Computed values

Li-Ga co-doped h-BN-like ZnO (25% Li, 25% Ga of cation sites), constrained to be planar, stress-free, Zn24Li12Ga12O48 SQS supercell, one configuration by r2SCAN+rVV10 => average effective coordination number of Zn 4.3, d_mean(Zn), bond length 2.010 Å, average effective coordination number of Li 4.2, d_mean(Li), bond length 2.016 Å, average effective coordination number of Ga 4.4, d_mean(Ga), bond length 1.906 Å